Calculated properties

r2SCAN meta-GGA run on tetragonal Lu₂Ni₃P₄ in #115 finished: formation energy = -1.08 eV per atom
r2SCAN meta-GGA run on rhombohedral Ca₂CdNpO₆ in #146 finished: electron mass (in the ab plane) = 4.7 m_e, electron mass (along c) = 6.3 m_e
r2SCAN meta-GGA run on tetragonal CsNa₂PS₄ in #121 finished: r2SCAN gap without the coupling = 3.04 eV
r2SCAN meta-GGA run on tetragonal CuNiSc₂ in #123 finished: volume = 16.3 Å³ per atom
r2SCAN+rVV10 run on Na3Bi in P-3c1 finished: hole mass (in the ab plane) = 0.96 m_e, hole mass (along c) = 3.2 m_e
r2SCAN meta-GGA run on orthorhombic CuPd₄Te in #63 finished: mean Bader basin volume (Pd) = 15.7 Å³, mean Bader basin volume (Cu) = 11.7 Å³, mean Bader basin volume (Te) = 18.8 Å³
r2SCAN+rVV10 run on trigonal EuMn₂Sb₂ in #164 finished: plasma frequency = 0.60 eV, rms Fermi velocity = 1.90 ×10⁵ m/s, resistivity times mean free path = 272 ×10⁻¹⁶ Ω m², lowest plasma frequency = 0.44 eV, highest plasma frequency = 0.66 eV, resistivity times mean free path along best axis = 229 ×10⁻¹⁶ Ω m²
r2SCAN meta-GGA run on monoclinic CoGeLa₃ in #11 finished: mean Bader charge (La) = 0.98 e, mean Bader charge (Co) = -1.26 e, mean Bader charge (Ge) = -1.69 e
r2SCAN meta-GGA run on monoclinic Cu₄Gd₄Rb₂S₉ in #12 finished: field gradient Vzz (Rb) = -3.17 ×10²¹ V/m², field gradient's asymmetry (Rb) = 0.69, quadrupole coupling size (Rb) = 10.2 MHz, highest NQR line (Rb) = 5.51 MHz
r2SCAN+rVV10 run on rhombohedral C₆H₉AsO₆ in #161 finished: hole mass (in the ab plane) = 8.1 m_e, hole mass (along c) = 12 m_e
r2SCAN meta-GGA run on tetragonal La₂O₂OsP₂Ru in #115 finished: absorption of a small sphere in water (400 to 700 nm) = 14 μm²/μm³, absorption of a small sphere in water (700 to 1350 nm) = 3.2 μm²/μm³
r2SCAN meta-GGA run on Pd5SnSi in P4/mmm finished: unscreened plasma energy of free electrons = 3.57 eV, least unscreened plasma energy over polarisations = 3.49 eV, plasmonic quality −ε1/ε2 at 633 nm = 0.38, sunlight absorbed by an opaque piece = 35 %, daylight through a 10 nm film = 22 %, width of hyperbolic range = 0.00 eV